Crystal	Symmetry	Method	Result
YHfN2	R-3m	r2SCAN	occupation n_4d per Y atom 1.7; barycentre of the filled part of the Y 4d band referenced to the Fermi energy -3.99 eV; occupation n_5d per Hf atom 2.2; barycentre of the filled part of the Hf 5d band referenced to the Fermi energy -4.60 eV; occupation n_2p per N atom 4.1; barycentre of the filled part of the N 2p band referenced to the Fermi energy -4.74 eV
K₃CaPu₂O₉	P3̄m1, No. 164	HSE06	calculated minimum direct energy gap 2.49 eV
YPd₂Ag	P4/mmm, No. 123	r2SCAN	bare plasma frequency ωpl 2.89 eV; root-mean-square Fermi velocity 3.14 ×10⁵ m/s; ρ0 × λ 29.2 ×10⁻¹⁶ Ω m²; minimum plasma energy ħω_p 2.54 eV; maximum plasma frequency 3.05 eV; ρλ along the most favorable axis 27.2 ×10⁻¹⁶ Ω m²
LiGaMo₂O₈	P1̄, No. 2	r2SCAN shifted to the HSE06 gap	principal refractive index at 589 nm (55° from a) 2.03; index of refraction at 32° to the b-axis for a wavelength of 589 nm 2.03; principal refractive index at 589 nm (axis inclined 27° to c) 2.09
FeSbSe	P2₁/c, No. 14	HSE06	calculated minimum direct energy gap 1.43 eV; calculated Eg (with SOC) 1.15 eV; calculated lowest direct energy gap with spin–orbit effects 1.43 eV
Li2WO4-IV	C2/c	r2SCAN shifted to the HSE06 gap	energy at which direct absorption first reaches 1 per micrometre 5.37 eV; calculated offset of the absorption onset above the band gap 0.11 eV; energy at which direct absorption first reaches 10 per micrometre 5.39 eV; direct contribution to the absorption coefficient at 589 nm 0.00 per μm; theoretical maximum power conversion efficiency of a 0.5 μm thick solar cell from direct absorption 0.0 %
LiThBr5	C2/c	r2SCAN+SOC	spin splitting ΔEVB 0.00 meV; valence-band spin-splitting constant 0.00 eV Å; spin splitting of the conduction band 0.00 meV; spin-splitting parameter α of the conduction band 0.00 eV Å
La₂Cu₄InAl₃	P4̄m2, No. 115	r2SCAN	mean Bader charge on lanthanum atoms 1.50 e; mean Bader charge on copper atoms -1.32 e; mean Bader charge on indium atoms -0.21 e; mean Bader charge on aluminum atoms 0.83 e
LiSc₂RuO₆	P2₁/c, No. 14	r2SCAN	valence-band hole effective mass at an angle of 7° to the reciprocal axis c* 2.6 mₑ; effective hole mass parallel to b 2.9 mₑ; hole band mass in a direction inclined at 7° to [100] 7.6 mₑ
SrPtGe2	Cmcm	r2SCAN	maximum ρλ over the transport axes 44.0 ×10⁻¹⁶ Ω m²
Sr2Ag3ZnGe4	P-4m2	r2SCAN	unscreened intraband plasma energy 4.82 eV; lowest bare plasma energy over all polarisations 3.38 eV; lowest plasmon excitation energy 12.84 eV; −Re(ε)/Im(ε) at a wavelength of 633 nm 0.49; solar absorptance αs (opaque) 39 %; luminous transmittance of a 10 nm thick film 48 %
Fe5Ir4	I4/mmm	r2SCAN	N(EF) 0.76 per eV per atom